Simulation summary

amorphous HfO2 film surface with an areal OH density of 6.7/nm², reaction O-[C6H15Si]* + HfCl4 → O-HfCl3* + [C6H15Si]Cl at a full inhibitor layer of butyl(dimethylamino)dimethylsilane (bound by SiMe2(nBu)(NMe2) + H* → SiC6H15* + C2H7N; 2.5 per nm²), supercell area of 1.19 nm² | HSE06-D3(BJ)//r2SCAN+rVV10 (remark: not checked against measurements; one patch of a glass that a learned potential made) | transition-state energy (relative to the separated reactants): 1.40 eV | activation barrier (from the adsorbed state): 2.04 eV | reaction energy (from the separated reactants to the adsorbed products): -0.65 eV | reaction energy (from the separated reactants to the separated products): -0.28 eV
clean (111) surface of platinum, (1,3-cyclohexadiene)(p-cymene)ruthenium adsorbed, supercell area of 1.07 nm² | RPBE//r2SCAN+rVV10 (remark: not checked against measurements; crowded by its periodic images; its electronic state is in doubt; the adsorbed molecule has a nearly broken bond) | molecular adsorption energy (negative if bound): 0.94 eV
clean (100) surface of TiN, Mo(CO)6 adsorbed on a full inhibitor layer of ethanethiol (bound by EtSH → C2H5S* + ½ H2; 5.0 per nm²), supercell area of 1.78 nm² | optB88-vdW//r2SCAN+rVV10 (remark: not checked against measurements; its electronic state is in doubt) | molecular adsorption energy (negative if bound): -0.52 eV
bare cubic TaN(100), distorted, MoCl5 adsorbed on a full inhibitor layer of pyridine (bound by pyridine → C5H4N* + ½ H2; 5.2 per nm²), 1.54 nm² cell | r2SCAN+rVV10 (remark: not checked against measurements; the adsorbed precursor is ionized, so this holds only at about one per cell; the ideal slab's distortion is peculiar to this cell; the reference layer relaxed to a lower form) | molecular adsorption energy (negative if bound): -2.57 eV
wurtzite CoO(0001) with 5.7 bridging OH per nm² (a model of native cobalt oxide), reaction Ru(tmm)(CO)3 → C7H5O3Ru* + H* (by C-H scission; Ru(tmm)(CO)3 = tricarbonyl(trimethylenemethane)ruthenium) at a full inhibitor layer of ethanol (bound by EtOH + OH* → C2H5O* + H2O; 5.7 per nm²), at a gas pressure of 10 Pa, in a 1.40 nm² simulation cell | transition-state theory on rev-vdW-DF2//r2SCAN+rVV10 (remark: not checked against measurements; an unconfirmed saddle; the inhibitors move aside, over an unknown barrier; the product can fall back, so it assumes a further step that takes 1 s; this method nearly closes the oxide's gap; with estimated vibrations) | log10 of the net rate per site in s⁻¹, ignoring competing reactions (150 °C): -45.8 | log10 of the net rate per site in s⁻¹, ignoring competing reactions (250 °C): -39.7 | log10 of the net rate per site in s⁻¹, ignoring competing reactions (350 °C): -35.5
Ru(0001) with a (2×2) overlayer of 0.25 ML O in hcp hollow sites, reaction Hf(NMe2)4 → C8H23HfN4* + H* (by C-H scission, on the surface's metal atoms; Hf(NMe2)4 = tetrakis(dimethylamido)hafnium) at a full inhibitor layer of aniline (bound by aniline → C6H6N* + ½ H2; 4.0 per nm²), at a gas pressure of 10 Pa, in a 1.76 nm² simulation cell | transition-state theory on optB88-vdW//r2SCAN+rVV10 (remark: not checked against measurements; a product has no bond to the surface, and might desorb; assumes that the H is carried off; with estimated vibrations) | log10 of the net rate per site in s⁻¹, ignoring competing reactions (150 °C): -13.7 | log10 of the net rate per site in s⁻¹, ignoring competing reactions (250 °C): -12.2 | log10 of the net rate per site in s⁻¹, ignoring competing reactions (350 °C): -11.1
amorphous Al2O3 film surface with an areal OH density of 7.2/nm², bis(acetylacetonato)dioxomolybdenum adsorbed on a full inhibitor layer of aniline (bound by aniline + OH* → C6H6N* + H2O; 4.5 per nm²), at a gas pressure of 10 Pa, in a 1.11 nm² simulation cell | transition-state theory on optB88-vdW//r2SCAN+rVV10 (remark: not checked against measurements; crowded by its periodic images; one patch of a glass that a learned potential made; the slab has a lower form; with estimated vibrations) | log10 of the equilibrium fractional coverage by the intact molecule, ignoring reactions (250 °C): -5.3
amorphous SiO2 film surface with an areal OH density of 4.1/nm², H2O adsorbed on a full inhibitor layer of octylphosphonic acid (bound by OctPO3H2 + OH* → PC8H18O3* + H2O; 4.1 per nm²), at a gas pressure of 10 Pa, in a 1.45 nm² simulation cell | transition-state theory on HSE06-D3(BJ)//r2SCAN+rVV10 (remark: r2SCAN+rVV10 missed its lab check on layers' densities and losses; one patch of a glass that a learned potential made; the reference surface relaxed to a lower form; the slab has a lower form) | log10 of the equilibrium fractional coverage by the intact molecule, ignoring reactions (250 °C): -5.5
β-Si3N4(0001) with 6.0 OH and 6.0 NH per nm², carrying the product of O-H* + Ru(PhEt)(Et-chd) → O-Ru(PhEt)(Et-chd·H)*, reaction Ru(PhEt)(Et-chd·H)* + H2 → RuH(PhEt)* + Et-chd·H2, at a gas pressure of 10 Pa, in a 1.50 nm² simulation cell | transition-state theory on HSE06-D3(BJ)//r2SCAN+rVV10 (remark: not checked against measurements; a lower path may exist; the slab has a lower form) | log10 of the net rate per site in s⁻¹, ignoring competing reactions (150 °C): -4.8 | log10 of the net rate per site in s⁻¹, ignoring competing reactions (250 °C): -3.3 | log10 of the net rate per site in s⁻¹, ignoring competing reactions (350 °C): -2.3 | log10 of the net rate per site in s⁻¹, ignoring competing reactions (450 °C): -1.6
OH/H-terminated Si(100)-(2×1) (one of each per dimer, all OH on the same side of the dimer row), tetrakis(dimethylamido)hafnium adsorbed on a full inhibitor layer of (dimethylamino)trimethylsilane (bound by SiMe3(NMe2) + H* → SiC3H9* + C2H7N; 3.4 per nm²), less one molecule per cell,, supercell area of 1.18 nm² | ωB97M-V//r2SCAN+rVV10 (remark: not checked against measurements) | molecular adsorption energy (negative if bound): -0.94 eV
clean (110) surface of molybdenum, triisobutylaluminium adsorbed on a full inhibitor layer of (dimethylamino)trimethylsilane (bound by SiMe3(NMe2) → SiC5H14N* + ½ H2; 2.0 per nm²), less one molecule per cell,, at a gas pressure of 10 Pa, in a 1.54 nm² simulation cell | transition-state theory on r2SCAN+rVV10 (remark: not checked against measurements; with estimated vibrations) | log10 of the equilibrium fractional coverage by the intact molecule, ignoring reactions (250 °C): 0.0
clean (110) surface of tungsten, tris(cyclopentadienyl)lanthanum adsorbed on a full inhibitor layer of (dimethylamino)trimethylsilane (bound by SiMe3(NMe2) → SiC5H14N* + ½ H2; 2.0 per nm²), less one molecule per cell,, supercell area of 1.48 nm² | r2SCAN+rVV10 (remark: not checked against measurements) | molecular adsorption energy (negative if bound): -2.57 eV
amorphous Ta2O5 with 4.7 OH per nm², carrying the product of O-H* + Mo(C6H6)2 → O-Mo(C6H6)(C6H6·H)*, H2 adsorbed, 1.27 nm² cell | r2SCAN+rVV10 (remark: one patch of a glass that a learned potential made; the slab has a lower form) | shortest distance from the molecule's H to the surface's O: 2.61 Å | net Bader charge of the adsorbed molecule: 0.00 e
OH-terminated hexagonal La2O3(0001) at a coverage of 10.0 OH nm⁻², reaction MoO2Cl2 → MoO2Cl* + Cl* at a full inhibitor layer of aniline (bound by aniline + OH* → C6H6N* + H2O; 3.3 per nm²), less one molecule per cell,, supercell area of 1.20 nm² | optB88-vdW//r2SCAN+rVV10 (remark: not checked against measurements; from a constrained structure, not a true saddle; the slab has a lower form; the surface has many forms, and lower ones may exist) | transition-state energy (relative to the separated reactants): -1.30 eV | activation barrier (from the adsorbed state): 0.34 eV | shift of the transition-state energy by the inhibitor (inhibited less uninhibited surface, each at its best site): 1.53 eV
Cu(111) (bare) versus the hydroxylated monoclinic ZrO2(-111) surface (4.5 bridging OH groups per nm²), initial uptake of dichlorobis(cyclopentadienyl)hafnium with no inhibitor, precursor supplied at 10 Pa | transition-state theory on optB88-vdW//r2SCAN+rVV10 (no better than guessing on published processes) (remark: r2SCAN+rVV10 missed its lab check on sticking probabilities; first steps on ideal surfaces, not a film's selectivity; the limits are for a further step that takes 1 s or no time; this approach missed its lab check on selectivity; uptake on Cu(111) may be too high; uptake on ZrO2 may be too high) | lower limit of log10 of the uptake rate on Cu(111) over that on ZrO2 (350 °C): -9.5 | upper limit of log10 of the uptake rate on Cu(111) over that on ZrO2 (250 °C): -2.5 | upper limit of log10 of the uptake rate on Cu(111) over that on ZrO2 (350 °C): -2.6
clean (110) surface of NiAl, reaction MoCl5 → MoCl4* + Cl* at a full inhibitor layer of butanethiol (bound by BuSH → C4H9S* + ½ H2; 6.5 per nm²), less one molecule per cell,, at a gas pressure of 10 Pa, in a 0.92 nm² simulation cell | transition-state theory on optB88-vdW//r2SCAN+rVV10 (remark: not checked against measurements; each molecule is taken to wait as the bound ion; from a constrained structure, not a true saddle; the adsorbed precursor is ionized, so this holds only at about one per cell; the inhibitors move aside, over an unknown barrier; the reference layer relaxed to a lower form; the top may be a constrained point on the way into the layer; with estimated vibrations) | log10 of the rate constant of the reaction from the adsorbed state in s⁻¹ (400 °C): -5.1
clean (111) surface of copper, reaction Ru(tmm)(CO)3 → Ru(tmm)(CO)2* + CO* (Ru(tmm)(CO)3 = tricarbonyl(trimethylenemethane)ruthenium) at a full inhibitor layer of butanoic acid (bound by nPrCOOH → C4H7O2* + ½ H2; 6.1 per nm²), at a gas pressure of 10 Pa, in a 1.48 nm² simulation cell | transition-state theory on r2SCAN+rVV10 (remark: not checked against measurements; a higher saddle may lie on the way; a product has no bond to the surface, and might desorb; a surface atom is drawn up, over an unknown barrier; an unconfirmed saddle; the inhibitors move aside, over an unknown barrier; the product can fall back, so it assumes a further step that takes 1 s; with estimated vibrations) | log10 of the net rate per site in s⁻¹, ignoring competing reactions (150 °C): -43.4 | log10 of the net rate per site in s⁻¹, ignoring competing reactions (250 °C): -37.7 | log10 of the net rate per site in s⁻¹, ignoring competing reactions (350 °C): -33.7
amorphous MoO3 with 4.1 OH per nm² (a model of molybdenum's native oxide), tetrakis(dimethylamido)hafnium adsorbed on a full inhibitor layer of bis(dimethylamino)dimethylsilane (bound by SiMe2(NMe2)2 + H* → SiC4H12N* + C2H7N; 2.0 per nm²), less one molecule per cell,, 1.46 nm² cell | r2SCAN+rVV10 (remark: one patch of a glass that a learned potential made) | shortest distance from the molecule's Hf to the surface's O: 2.14 Å | height of the precursor's Hf above the undisturbed layer's top heavy atom: -0.3 Å | net Bader charge of the adsorbed molecule: 0.88 e
model Ru native oxide: disordered RuO2 overlayer on Ru(0001), 3.8 OH per nm², reaction Ru(EtCp)2 → C14H17Ru* + H* (by C-H scission; Ru(EtCp)2 = bis(ethylcyclopentadienyl)ruthenium), at a gas pressure of 10 Pa, in a 1.57 nm² simulation cell | transition-state theory on optB88-vdW//r2SCAN+rVV10 (remark: r2SCAN+rVV10 missed its lab check on sticking probabilities; a by-product's leaving isn't counted; an approximate top, which may be no true saddle; its electronic state is in doubt; one patch of a glass that a learned potential made; the product can fall back, so it assumes a further step that takes 1 s) | log10 of the net rate per site in s⁻¹, ignoring competing reactions (150 °C): 4.1 | log10 of the net rate per site in s⁻¹, ignoring competing reactions (250 °C): 3.1 | log10 of the net rate per site in s⁻¹, ignoring competing reactions (350 °C): 0.3 | log10 of the net rate per site in s⁻¹, ignoring competing reactions (450 °C): -1.7
AlN(0001), with NH2 on three in four of the top Al atoms and NH3 on the rest, carrying the product of N-H* + Mo(NMe2)4 → N-Mo(NMe2)3* + HNMe2, reaction Mo(NMe2)3* + H2 → MoH(NMe2)2* + HNMe2, supercell area of 1.00 nm² | rev-vdW-DF2//r2SCAN+rVV10 (remark: not checked against measurements; its electronic state is in doubt; the polar slab has an unscreened field; the precursor's own reaction is doubtful; the reference surface relaxed to a lower form) | activation barrier (from the adsorbed state): 1.22 eV | transition-state energy (relative to the separated reactants): 1.12 eV | reaction energy (from the separated reactants to the separated products): 0.09 eV